formula & space group & system & experiment & theory & result \\
\hline
hexagonal Li2ScTiB6 & P-6m2 & - & - & DFT-r2SCAN & logarithmically averaged phonon energy ħω_log 50.9 meV; London magnetic penetration depth of the defect-free crystal from r2SCAN 65 nm; intrinsic coherence length ξ0 from r²SCAN 183 nm; spread of SC gap Δ(k) over the FS, r2SCAN 424 %; λep⟨(ħω)²⟩ with the r²SCAN functional 1805 meV² \\
hexagonal Zr2InN & P6_3/mmc & - & - & r2SCAN+rVV10 & bulk modulus 147 GPa \\
rhombohedral PbBi2Te2Se2 & R-3m & (01-15) facet & - & r2SCAN+rVV10 & γ_surf 0.51 J m-2 \\
BiOCl & P4/ncc & - & BiOCl (P4/nmm): smallest direct gap = 3.5 eV (298 K, optical absorption) & DFT-HSE06 & calculated minimum vertical gap between the valence and conduction bands 4.17 eV \\
trigonal LiScS2 & P3m1 & - & - & G₀W₀@r2SCAN & calculated direct QP gap (G₀W₀+SOC) 4.45 eV; calculated offset of the smallest direct gap above the band gap in G0W0 with SOC 0.83 eV \\
orthorhombic ZnBeP2ON4 & Cmc2_1 & - & - & DFT-r2SCAN & net magnetic moment μ 0.00 μB per atom \\
rhombohedral In2BiTe & R-3m & - & - & DFT-r2SCAN & net magnetic moment μ 0.00 μB per atom \\
triclinic SrCo2(AsO4)2 & P-1 & - & - & r2SCAN+U & largest atomic magnetic moment 2.58 Bohr magnetons; μ0M 0.00 T; magnetic energy difference ΔE = E_other − EFM (lowest-energy other order) -5 meV per magnetic atom \\